Computed values

Formula	Space group	Case	Theory	Lattice parameter along the a axis [Å]	Lattice constant b [Å]	c-axis length [Å]	Theoretical density [g/cm³]	avg. NN distance r$_{NN}$ [Å]	Minimum first-shell coordination distance d$_{min}$ of Ta [Å]
monoclinic Ta$_{3}$Nb$_{4}$VN$_{8}$	Cm	biaxial ε$_{∥}$ = +1.2%, (001) plane	r²SCAN	16.42	2.964	7.599	10.38	2.194	2.187